According to r2SCAN+rVV10, lutetium oxysulfide (Lu2O2S) in P-3m1, No. 164 has an energy of formation of -3.52 eV/atom.
At the DFT (r2SCAN) level, MgZr2N3 in C2/m, No. 12 shows a mean surface energy of the equilibrium shape of 1.362 J/m², a flatness of the equilibrium shape of 1, an elongation of the equilibrium shape of 1.02, a sphericity of the equilibrium shape of 0.81 and a formation energy of a 5 nm particle of -1.567 eV per atom.
At the DFT (r2SCAN) level, the (11-21) YHgIn surface in P-62m, No. 189 (remark: on the HgIn side of (11−21), C next to Y, H to In and Y) shows a barrier to splitting gaseous CH4 in r2SCAN of 0.95 eV, a barrier to splitting adsorbed CH4 in r2SCAN of 1.23 eV, a transition-state energy for splitting CH4 in r2SCAN of 0.95 eV and an energy of CH4's fragments side by side in r2SCAN of 0.26 eV.
At the DFT (r2SCAN) level, Ti3Nb2B6 in Cmmm, No. 65 shows a density of 5.77 g/cm³, an energy above competing phases of 0 meV/atom, a cohesive energy of 6.75 eV/atom and a states at Fermi level of 0.30 per eV per atom.
According to r2SCANh, Ba8Sr7CaTi16O48 in I4/mmm, No. 139 has an energy of formation of -3.45 eV/atom.
At the DFT (r2SCAN) level, Cs8Cd7In8RuF48 in Cm, No. 8 shows a calculated band gap of 1.13 eV.
At the DFT (r2SCAN) level, Ca3Ni4Ge4 in Immm, No. 71 shows a net moment of 0.00 μB/atom.
According to DFT (r2SCAN), Mn4Fe2Ga3 in I4/mmm, No. 139 has a net moment of 0.00 μB/atom.
According to DFT (r2SCAN), orthorhombic dicalcium germanide has an energy of formation of -0.72 eV/atom.
At the r2SCAN+rVV10 level, MgZn2As2 in P-3m1, No. 164 shows a density-of-states mass of the electrons of 0.70 mₑ, a density-of-states mass of the holes of 1.40 mₑ, an electrons' least distance to the next band, among the states near their edge of 1.20 eV, an electron mass in the lightest direction of 0.18 mₑ, an electron mass in the heaviest direction of 0.20 mₑ and a distance from the electrons' edge to the other spin's of 0.00 eV.
According to DFT (r2SCAN), rock-salt ZrS in Fm-3m has a density of 5.74 g/cm³, an energy above competing phases of 298 meV/atom, a cohesive energy of 5.88 eV/atom and a states at Fermi level of 0.66 per eV per atom.
According to DFT (r2SCAN), the (130) AgPtPS2 surface in Cmc2_1, No. 36 has a surface energy of 0.75 J/m2.